At the HSE06 level, IrCo5(010) surface (Cm, monoclinic) (slab thickness = 3.8 Å) shows a total magnetic moment per atom of 1.90 Bohr magnetons per atom.

According to vdW-DF2, VFePtPd (I-4m2, tetragonal) (remark: doubtful) has a total magnetic moment per atom of 0.31 Bohr magnetons per atom.

At the r²SCAN level, Cr4AuGaC2(11-20) surface (P-6m2, hexagonal) (slab thickness = 7.1 Å) (remark: doubtful) shows a total magnetic moment per atom of 0.89 Bohr magnetons per atom.

At the r²SCAN level, a thin film exposing the (100) face of FeIr2Pt (thickness of about 8 Å, with substitution of the outermost Fe by Co) shows a total magnetic moment per atom of 0.82 Bohr magnetons per atom.

According to mBEEF, CoNiAg14 (Cmmm, orthorhombic) has a total magnetic moment per atom of 0.12 Bohr magnetons per atom.

At the r²SCAN level, FeCu2Al4(0001) surface (R-3m, rhombohedral) (slab thickness = 6.6 Å) shows a total magnetic moment per atom of 0.12 Bohr magnetons per atom.

At the r²SCAN level, IrCo(001) surface (I4_1/amd, tetragonal) (slab thickness = 9.3 Å) shows a total magnetic moment per atom of 1.13 Bohr magnetons per atom.

According to r²SCAN+rVV10, the (100) surface of Co2Cu5 (Immm) (3.7 Å film) has a total magnetic moment per atom of 0.56 Bohr magnetons per atom.